Computed values

MnWVTi [F-43m, no. 216] by PBEsol+DMFT -> largest lasting moment of a d shell in the paramagnet 0.389 μB, largest instantaneous moment of a d shell 1.963 μB, mass enhancement of the quasiparticles 1.313
Al3Fe5 [Im-3m, no. 229] by PBEsol+DMFT -> largest lasting moment of a d shell in the paramagnet 2.110 μB, largest instantaneous moment of a d shell 2.467 μB
KFeMo2O8 [P-3], neutral Mo vacancy, 36-atom cell by PBEsol+DMFT -> largest lasting moment of a d shell in the paramagnet 4.657 μB, largest instantaneous moment of a d shell 4.692 μB
VZr3Te8 [R-3m, no. 166] by PBEsol+DMFT -> largest lasting moment of a d shell in the paramagnet 2.007 μB, largest instantaneous moment of a d shell 2.531 μB
Fe2PtNi [I-4m2], (100) surface, 5.5 Å film by PBEsol+DMFT -> largest lasting moment of a d shell in the paramagnet 2.774 μB, largest instantaneous moment of a d shell 2.910 μB
B2 ZnRh, (110) slab, 14.7 Å thin film by PBEsol+DMFT -> largest lasting moment of a d shell in the paramagnet 0.156 μB, largest instantaneous moment of a d shell 1.092 μB, mass enhancement of the quasiparticles 1.228
Nb2Ta3V2C7 [R3m, no. 160], O_C defect (site 3 of 7), with 14.3% oxygen by PBEsol+DMFT -> largest lasting moment of a d shell in the paramagnet 0.544 μB, largest instantaneous moment of a d shell 1.912 μB
CoCuAs [P4/nmm, no. 129], Vac_As[0] defect, 24 atoms per supercell by PBEsol+DMFT -> largest lasting moment of a d shell in the paramagnet 0.159 μB, largest instantaneous moment of a d shell 1.405 μB